First-principles data

formula, symmetry, functional, result
Fe4Co, I4/m, r²SCAN, avg. Bader vol. (Fe) 11.5 Å3; avg. Bader vol. (Co) 11.9 Å3
La2RhAuCd4, Amm2, r²SCAN, avg. Bader vol. (La) 23.4 Å3; avg. Bader vol. (Rh) 22.7 Å3; avg. Bader vol. (Au) 25.7 Å3; avg. Bader vol. (Cd) 23.4 Å3
SrIn2I8, C2/m, r2SCAN+rVV10, avg. Bader vol. (Sr) 20.6 Å3; avg. Bader vol. (In) 21.6 Å3; avg. Bader vol. (I) 53.3 Å3
ScTa5C4, C2/m, r²SCAN, avg. Bader vol. (Sc) 8.3 Å3; avg. Bader vol. (Ta) 14.9 Å3; avg. Bader vol. (C) 12.0 Å3
Cs3Sn4Br12, Im-3m, r2SCAN+rVV10, avg. Bader vol. (Cs) 41.6 Å3; avg. Bader vol. (Sn) 20.8 Å3; avg. Bader vol. (Br) 40.0 Å3
Sc3Hf2Sb3, P63/mcm, r²SCAN, avg. Bader vol. (Sc) 14.5 Å3; avg. Bader vol. (Hf) 17.3 Å3; avg. Bader vol. (Sb) 33.8 Å3
Ba2IrZn2, C2/m, r²SCAN, avg. Bader vol. (Ba) 30.3 Å3; avg. Bader vol. (Ir) 32.4 Å3; avg. Bader vol. (Zn) 27.6 Å3
Pd2O3, C2/m, r²SCAN, avg. Bader vol. (Pd) 13.1 Å3; avg. Bader vol. (O) 10.1 Å3
Zr2Nb3Si4, P2_1/c, r²SCAN, avg. Bader vol. (Zr) 14.6 Å3; avg. Bader vol. (Nb) 15.1 Å3; avg. Bader vol. (Si) 18.9 Å3
Ca5Pt2Au, I4/mcm, r²SCAN, avg. Bader vol. (Ca) 16.2 Å3; avg. Bader vol. (Pt) 37.5 Å3; avg. Bader vol. (Au) 53.7 Å3
LaAu5Al2, Immm, r²SCAN, avg. Bader vol. (La) 22.3 Å3; avg. Bader vol. (Au) 24.6 Å3; avg. Bader vol. (Al) 7.3 Å3
CsHg2AlSe4, I222, r2SCAN+rVV10, avg. Bader vol. (Cs) 36.9 Å3; avg. Bader vol. (Hg) 27.9 Å3; avg. Bader vol. (Al) 6.3 Å3; avg. Bader vol. (Se) 37.0 Å3
CoCl2·6H2O, C2/m, r2SCAN+U+rVV10, avg. Bader vol. (Co) 9.6 Å3; avg. Bader vol. (O) 16.9 Å3; avg. Bader vol. (H) 1.9 Å3; avg. Bader vol. (Cl) 29.7 Å3
BaHgS2, Pmc2_1, r2SCAN+rVV10, avg. Bader vol. (Ba) 26.7 Å3; avg. Bader vol. (Hg) 25.8 Å3; avg. Bader vol. (S) 29.3 Å3
Lu3TaO7, C2221, r²SCAN, avg. Bader vol. (Lu) 12.0 Å3; avg. Bader vol. (Ta) 8.9 Å3; avg. Bader vol. (O) 13.6 Å3
BaMg11Au, C2/m, r²SCAN, avg. Bader vol. (Ba) 30.6 Å3; avg. Bader vol. (Mg) 18.0 Å3; avg. Bader vol. (Au) 63.0 Å3
LaNpN3, Imma, r²SCAN, avg. Bader vol. (La) 19.2 Å3; avg. Bader vol. (Np) 14.3 Å3; avg. Bader vol. (N) 13.5 Å3
Ca2Cu7Al3, P2/m, r²SCAN, avg. Bader vol. (Ca) 13.2 Å3; avg. Bader vol. (Cu) 17.8 Å3; avg. Bader vol. (Al) 12.5 Å3
Fe2Rh5Zn, I4/mmm, r²SCAN, avg. Bader vol. (Fe) 9.9 Å3; avg. Bader vol. (Rh) 15.4 Å3; avg. Bader vol. (Zn) 10.6 Å3
BaIn2As2, P2_1/m, r2SCAN+rVV10, avg. Bader vol. (Ba) 28.3 Å3; avg. Bader vol. (In) 25.5 Å3; avg. Bader vol. (As) 33.3 Å3
Ba4PdIn, C2/c, r²SCAN, avg. Bader vol. (Ba) 39.5 Å3; avg. Bader vol. (Pd) 38.2 Å3; avg. Bader vol. (In) 65.5 Å3
Y2Pd4InSn, P-3m1, r²SCAN, avg. Bader vol. (Y) 15.3 Å3; avg. Bader vol. (Pd) 21.9 Å3; avg. Bader vol. (In) 20.4 Å3; avg. Bader vol. (Sn) 22.6 Å3
C20H17F5N2O2, P1, r2SCAN+rVV10, avg. Bader vol. (C) 8.5 Å3; avg. Bader vol. (H) 6.5 Å3; avg. Bader vol. (O) 12.9 Å3; avg. Bader vol. (N) 15.8 Å3; avg. Bader vol. (F) 15.0 Å3
Bi2NiRuO8, Cmmm, r2SCAN+U, avg. Bader vol. (Bi) 13.2 Å3; avg. Bader vol. (Ni) 9.2 Å3; avg. Bader vol. (Ru) 10.6 Å3; avg. Bader vol. (O) 12.5 Å3
anti-B-sesquioxide-type Mg3N2, -, r²SCAN, avg. Bader vol. (Mg) 5.2 Å3; avg. Bader vol. (N) 21.0 Å3
KPbCr2F9, Pnma, r2SCAN+U, avg. Bader vol. (K) 19.7 Å3; avg. Bader vol. (Pb) 20.3 Å3; avg. Bader vol. (Cr) 7.4 Å3; avg. Bader vol. (F) 14.2 Å3
MgRh3Ge7, R-3c, r²SCAN, avg. Bader vol. (Mg) 6.8 Å3; avg. Bader vol. (Rh) 19.8 Å3; avg. Bader vol. (Ge) 16.5 Å3
rock-salt CeAs, -, r2SCAN+rVV10, avg. Bader vol. (Ce) 21.8 Å3; avg. Bader vol. (As) 33.7 Å3
La(CO3)(OH), P212121, r²SCAN, avg. Bader vol. (La) 17.6 Å3; avg. Bader vol. (H) 2.4 Å3; avg. Bader vol. (C) 3.1 Å3; avg. Bader vol. (O) 14.3 Å3
BaMnSi3O9, P-6c2, r2SCAN+U, avg. Bader vol. (Ba) 25.6 Å3; avg. Bader vol. (Mn) 6.4 Å3; avg. Bader vol. (Si) 2.8 Å3; avg. Bader vol. (O) 15.3 Å3
BaCu2InS4, I-42m, r²SCAN, avg. Bader vol. (Ba) 24.9 Å3; avg. Bader vol. (Cu) 15.9 Å3; avg. Bader vol. (In) 17.6 Å3; avg. Bader vol. (S) 26.1 Å3
NaC4N3, P-1, r²SCAN, avg. Bader vol. (Na) 8.8 Å3; avg. Bader vol. (C) 10.2 Å3; avg. Bader vol. (N) 22.9 Å3